scalar-relativistic PBE0 run on isolated neutral C–Ca diatomic system, classical trajectories on the repulsive branch of the lowest potential curve found, at the stated c.m. energy (remark: not checked against measurements) finished: cross section for momentum transfer at an energy of 100 eV = 1.96 Å², cross section for momentum transfer at an energy of 300 eV = 1.11 Å², cross section for momentum transfer at an energy of 1000 eV = 0.461 Å², cross section for momentum transfer at an energy of 3000 eV = 0.179 Å²
r2SCAN with semicore states run on low-density a-InGaZnO4 (ρ = 4.75 g/cm³), O atom (bonded to 1 Ga and 2 Zn at 1.77 to 1.90 Å), defect-free quenched configuration #3 (remark: such values missed their lab check; a learned potential made the glass) finished: ¹⁷O quadrupole coupling C_Q (eQV_zz/h) = 4.75 MHz
HSE06 run on O at an interstitial site in amorphous In-Ga-Zn oxide (In:Ga:Zn = 2:1:3 at. ratio), at a site where it rests at charge 0 as a peroxide ion, with O bonded to Ga at 1.91 Å, In at 2.38 Å, and O bonded to Zn at 2.01 Å, Zn at 2.02 Å, Zn at 2.15 Å, Fermi level at the conduction band minimum, against ½O2 (remark: a learned potential made the glass; not checked against measurements, and a related check on crystals missed; one site in one model) finished: ΔE_f (charge 0) = 0.96 eV
HSE06 on r2SCAN+rVV10 geometries run on B3-type AlN with cation-site occupancies of 16.7% B and 16.7% Y, fully relaxed, single Al32B8Y8N48 SQS (remark: this method missed its lab check) finished: theoretical band gap E_g (counting any defect levels) = 2.94 eV
LAK + Landauer transport run on Al at the Σ = 9 (114)[1-10] symmetric tilt grain boundary in bcc Mo, substituted for Mo, areal solute concentration 4.75 atoms/nm² (remark: the same calculation in r2SCAN missed its lab check on pure metals' clean boundaries; may not be converged) finished: added area-specific resistance vs. the undoped boundary = 0.19 fΩ m², specific resistance = 1.15 fΩ m², mean electron reflection probability = 57.6 %, Landauer–Büttiker conductance per unit area = 0.5018 ×10¹⁵ S/m²
r2SCAN+rVV10 run on free-standing monolayer 2H-MoS2 (remark: such values missed their lab check) finished: E_VBM vs. vacuum = -6.16 eV
r²SCAN run on InP (F-43m, cubic), tensile axis [111], superimposed isotropic tension held at 2 GPa, remaining stresses relaxed, with the hydrostatically expanded crystal as the stress and strain reference finished: interatomic distance of the most elongated In-P neighbor pair at 12.5% strain in tension = 2.861 Å, interatomic distance of the most elongated In-P neighbor pair at 15% strain in tension = 2.962 Å, interatomic distance of the most elongated In-P neighbor pair at 16.2% strain in tension = 3.019 Å, interatomic distance of the most elongated In-P neighbor pair at 17.5% strain in tension = 3.082 Å
HSE06-D3(BJ) on r2SCAN+rVV10 geometries run on a bilayer of H-MoSTe (S-Mo-Te from the bottom) on WSe2 in AbA CbC stacking, sites lettered from the bottom, anions in capitals, strained to a common lattice (remark: not checked against measurements; sensitive to the layer spacing, which this method didn't relax) finished: energy measured from that of the AbA BaB registry = 8.74 meV per unit cell
HSE06 run on magnesium- and silicon-codoped wurtzite Al0.75Sc0.25N, with 4.17% and 4.17% of cation sites occupied, respectively, fully relaxed, single Al32Sc12Si2Mg2N48 SQS, single domain (remark: not checked against measurements) finished: piezoelectric tensor component e33 = 2.26 C/m², piezoelectric tensor component e31 = -0.70 C/m², piezoelectric tensor component e15 = -0.27 C/m², effective piezoelectric stress coefficient e31,f of a clamped film = -1.90 C/m²
ωB97M-V//ωB97X-D3(BJ) run on reaction LuOCl⁺(g) → LuO(g) + Cl⁺(g) (remark: not checked against measurements) finished: ΔE of dissociation at 0 K = 8.88 eV
r²SCAN run on TiC (Fm-3m, cubic), cobalt diffusing by the vacancy mechanism, Ti-site substitutional–vacancy pair, vacancy also on the Ti site (remark: not checked against measurements) finished: impurity–vacancy binding energy (positive if attractive) = 0.87 eV
r2SCAN+rVV10 run on atomic Cl on the β-Si3N4(0001) surface carrying 6.0 OH and 6.0 NH per nm², adsorbate surface density 0.67 × 10¹⁸ m⁻² (remark: not checked against measurements; a self-trapped state could be lower; the gap nearly closes, so it's sensitive to the cell and method; the surface is metastable, as it has a lower form) finished: adsorption energy, defined as E(adsorbate/surface) − E(surface) − E(free adsorbate) = -1.11 eV, adsorption energy relative to ½ Cl2 = 0.20 eV
rev-vdW-DF2 run on the reaction RhF6* + H* → RhF5* + HF* on Rh(111) (remark: this method puts whole depositions too far uphill) finished: reaction energy E_rxn, non-interacting separate adsorbates = -0.99 eV
detailed balance with unit sticking on rev-vdW-DF2 run on surface fragment Al(Me-amd)I2 on the Al/Sc-terminated (111) face of Al3Sc, Me-amd: N,N'-dimethylacetamidinate (remark: this method missed its lab check on binding energies; an adsorbate has partly split; some starts fell apart, so it may be short-lived) finished: log10 k_des(200 °C) in s⁻¹ = -1.9, log10 k_des(300 °C) in s⁻¹ = 1.8, log10 k_des(400 °C) in s⁻¹ = 4.4
ωB97M(2)//PBE0-D3(BJ) run on the gas-phase reaction Co2(CO)8 → 2 Co(CO)4 (remark: not checked against measurements; far from the other functionals; the dimer is a loose pair) finished: ΔH_diss at 298 K = 242.6 kJ/mol
B3LYP-D4/C-PCM run on second intermediate in the aqueous cleavage of the Ge-H bond of GeH(GeH3)2-H (a cluster model of germanium) by OH⁻, 2 further explicit waters, etchant at 1 mol/L, associative path; at this point: with the bond broken and a new group on the center finished: Ge–H_LG distance (LG: leaving group) = 3.440 Å, internuclear separation R(Ge–O) of the new bond = 1.831 Å, angle between the newly formed bond and the leaving-group bond = 43 deg